Simulation summary

LiOsAl2 in Fm-3m by r2SCAN → volume per atom 13.6 A^3/atom
LiTbPt2 in Fm-3m by PBEsol → density ρ 13.19 g/cm3, density of states at the Fermi level 0.30 per eV per atom
PbPdHo in P-62m by r2SCAN → heat of formation -0.81 eV per atom
K4HCl2 in R-3m by r²SCAN+rVV10 → net magnetic moment μ 0.00 Bohr magnetons per atom
SnTaS2 in P63/mmc by vdW-DF-cx → net magnetic moment μ 0.00 Bohr magnetons per atom
TlNaSe2 in R-3m by r2SCAN → static dielectric constant ε0 24.9
NaLi3S2O8 in P-3 by HSE06, on the structure from r²SCAN → high-frequency dielectric constant (HSE06) 2.35
TiZnCu2Te4 in Pmn21 by r2SCAN (remark: without LO-TO splitting) → ω_max(Γ) 283 cm⁻¹
PbHgPd3S2 in R-3m by r2SCAN → density ρ 9.28 g/cm3, formation energy ΔEcp relative to the most competing phases 14 meV per atom, energy of cohesion 3.48 eV per atom, density of states at the Fermi level 0.27 per eV per atom
CoRaNaH6 in F-43m by r2SCAN (remark: without LO-TO splitting) → ω_max(Γ) 1788 cm⁻¹
BeCa2As2 in Ibam, temperature: 300, grain: 50 by Boltzmann equation in PET-MAD, on a structure that the potential relaxed and DFT didn't → mean phonon thermal conductivity κph at 300 K from the Peierls-Boltzmann equation with a learned interatomic potential 4.17 W/m-K, lattice thermal conductivity along the most conductive direction at 300 K from the Boltzmann transport equation with a machine-learned potential 4.49 W/m-K, LTC in the most thermally resistive direction at 300 K from the phonon Boltzmann equation with MLIP force constants 3.60 W/m-K, κph anisotropy ratio (max/min, 300 K, MLFF + BTE) 1.25, mean phonon thermal conductivity κph at 300 K for isotopically pure material (Boltzmann transport, machine-learned force field) 4.22 W/m-K, average fractional linewidth Γ/ω at T = 300 K from the phonon BTE with an ML potential 1.0 %
LuNaO2 in R-3m by HSE06 → computed bandgap energy 5.59 eV
SnPb2Cl6 in P-62m by vdW-DF-cx → volume per atom 24.4 A^3/atom
rubidium dibromoiodate in Pnma by r²SCAN+rVV10 → density ρ 4.28 g/cm3, formation energy ΔEcp relative to the most competing phases -37 meV per atom, energy of cohesion 2.40 eV per atom [experiment: density 3.84 g/cm³ (orthorhombic)]
spinel CdY2Se4 by DD-r²SCANH with spin-orbit coupling → computed bandgap energy 1.77 eV
Ga2Sr2Se in R-3m by r²SCAN+rVV10 → density ρ 4.79 g/cm3, formation energy ΔEcp relative to the most competing phases 16 meV per atom, energy of cohesion 3.83 eV per atom, density of states at the Fermi level 0.28 per eV per atom